Simulation summary

[DFT-r2SCAN] low-density a-InGaZnO4 model with ρ = 5.53 g·cm⁻³, Zn atom (bonded to 4 O; 3.09 Å from the defect) at an O vacancy holding one H (charge +1; as H on metal; the missing O was bonded to 1 In and 2 Zn; nearest metals Zn at 1.5 Å, Zn at 1.6 Å, In at 2.5 Å, Ga at 2.9 Å and Zn at 3.4 Å) (remark: such values missed their lab check; a learned potential made the glass; the sign means little, as η is near 1): zinc-67 quadrupolar coupling C_Q = -12.2 MHz, asymmetry parameter η of the electric field gradient tensor = 0.94